originally adsorbate-free Ge(100) with buckled dimer rows in p(2×2) order, with 9.4 O nm⁻² added by adsorption, reaction H2O(g) → O(surface) + H2(g), 1.28 nm² cell
functional: rev-vdW-DF2//r²SCAN+rVV10
remark: r2SCAN+rVV10 missed its lab check on metals; a rebuilt layer, which a real surface needn't reach
mean reaction energy (from zero up to this coverage): -0.28 eV

initially bare Mo(100), after adsorbing 5.1 S per nm², reaction 1/2 S2(g) → S(surface), 0.79 nm² cell
functional: rev-vdW-DF2//r²SCAN+rVV10
remark: r2SCAN+rVV10 missed its lab check; r2SCAN+rVV10's magnetism here may be an artefact
mean reaction energy (from zero up to this coverage): -4.30 eV
mean reaction energy (from 2.5 per nm² up to this coverage): -4.24 eV

clean monoclinic HfO2(-111) surface after O-to-S exchange at 3.1 sites per nm², reaction O(surface) + 1/2 S2(g) → S(surface) + 1/2 O2(g), 1.31 nm² cell
functional: HSE06//r²SCAN+rVV10
remark: not checked against measurements
mean reaction energy (from zero up to this coverage): 1.48 eV

initially bare Rh(111), after adsorbing 8.0 H per nm², reaction H(g) → H(surface), 0.75 nm² cell
functional: r²SCAN+rVV10
remark: this method missed its lab check; its electronic state is in doubt; r2SCAN+rVV10's magnetism here may be an artefact
mean reaction energy (from zero up to this coverage): -2.95 eV

AlN(10-10) slab with 9.7 HCl per nm² adsorbed on its originally bare surface, reaction HCl(g) → HCl(surface, split or whole), 0.93 nm² cell
functional: (RPA+rSE)@PBEsol//r²SCAN+rVV10
remark: not checked against measurements; a rebuilt layer, which a real surface needn't reach
mean reaction energy (from zero up to this coverage): -2.19 eV

initially clean cubic TaN(100) after adsorption of 10.4 Cl atoms per nm², reaction 1/2 Cl2(g) → Cl(surface), 0.77 nm² cell
functional: r²SCAN+rVV10
remark: not checked against measurements; a rebuilt layer, which a real surface needn't reach; r2SCAN+rVV10's magnetism here may be an artefact; the slab may be too thin; the starting surface has a lower form
mean reaction energy (from zero up to this coverage): -2.62 eV
mean reaction energy (from 7.8 per nm² up to this coverage): -2.04 eV

β-Si3N4(0001) with 6.0 NH2 per nm² and 6.0 NH per nm², after exchanging 4.0 NH2 per nm² for Cl, reaction NH2(surface) + HCl(g) → Cl(surface) + NH3(g), 1.50 nm² cell
functional: HSE06//r²SCAN+rVV10
remark: not checked against measurements
mean reaction energy (from zero up to this coverage): -0.40 eV
mean reaction energy (from 2.0 per nm² up to this coverage): -0.34 eV

initially bare Si0.5Ge0.5(100), with buckled dimers (p(2×2)), after adsorbing 6.5 Br per nm², reaction 1/2 Br2(g) → Br(surface), 1.23 nm² cell
functional: rev-vdW-DF2//r²SCAN+rVV10
remark: r2SCAN+rVV10 missed its lab check on metals; one random arrangement of the alloy
mean reaction energy (from zero up to this coverage): -1.94 eV
mean reaction energy (from 4.9 per nm² up to this coverage): -1.87 eV

initially bare diamond(100), with symmetric dimers (2×1), after adsorbing 4.0 F per nm², reaction HF(g) → F(surface) + 1/2 H2(g), 1.01 nm² cell
functional: HSE06//r²SCAN+rVV10
remark: r2SCAN+rVV10 missed its lab check on metals; r2SCAN+rVV10's magnetism here may be an artefact
mean reaction energy (from zero up to this coverage): -1.02 eV

initially bare amorphous Al2O3, after replacing 0.9 O per nm² by 2 Cl each, reaction O(surface) + Cl2(g) → 2 Cl(surface) + 1/2 O2(g), 1.11 nm² cell
functional: rev-vdW-DF2//r²SCAN+rVV10
remark: not checked against measurements; a rebuilt layer, which a real surface needn't reach; one patch of a glass that a learned potential made
mean reaction energy (from zero up to this coverage): -1.37 eV

fluorinated wurtzite-phase ZnO(10-10) in a rearranged configuration carrying F, with O atoms replaced at an areal density of 3.0 nm⁻², each by 2 F, reaction O(surface) + 2 HF(g) → 2 F(surface) + H2O(g), 1.34 nm² cell
functional: rev-vdW-DF2//r²SCAN+rVV10
remark: not checked against measurements; a rebuilt layer, which a real surface needn't reach
mean reaction energy (from zero up to this coverage): -1.18 eV
mean reaction energy (from 2.2 per nm² up to this coverage): -1.14 eV

F adsorbed on clean Al(111), coverage 3.6 nm⁻², reaction 1/2 F2(g) → F(surface), 0.83 nm² cell
functional: RPBE//r²SCAN+rVV10
remark: r2SCAN+rVV10 missed its lab check; a rebuilt layer, which a real surface needn't reach
mean reaction energy (from zero up to this coverage): -3.92 eV
mean reaction energy (from 1.2 per nm² up to this coverage): -3.96 eV

initially bare Cu(110), after adsorbing 11.2 H per nm², reaction H(g) → H(surface), 0.72 nm² cell
functional: r²SCAN+rVV10
remark: this method missed its lab check
mean reaction energy (from zero up to this coverage): -2.65 eV

hydroxylated anatase TiO2(001), with 4.7 terminal OH per nm², after adsorbing 3.1 HCl per nm², reaction HCl(g) → HCl(surface, split or whole), 1.28 nm² cell
functional: r²SCAN+rVV10
remark: not checked against measurements
mean reaction energy (from zero up to this coverage): -1.13 eV
mean reaction energy (from 1.6 per nm² up to this coverage): -1.15 eV

Si(111):H, one H on each top Si atom, after substituting I for 0.9 H per nm², reaction H(surface) + 1/2 I2(g) → I(surface) + 1/2 H2(g), 1.15 nm² cell
functional: HSE06//r²SCAN+rVV10
remark: r2SCAN+rVV10 missed its lab check on metals
mean reaction energy (from zero up to this coverage): -0.83 eV

4H-SiC(0001), with one H on each top Si atom, after adsorbing 4.1 H per nm², reaction H(g) → H(surface), 0.98 nm² cell
functional: r²SCAN+rVV10
remark: this method missed its lab check on metals; a rebuilt layer, which a real surface needn't reach; on the hexagonally stacked one of this polytype's two terraces
mean reaction energy (from zero up to this coverage): -1.87 eV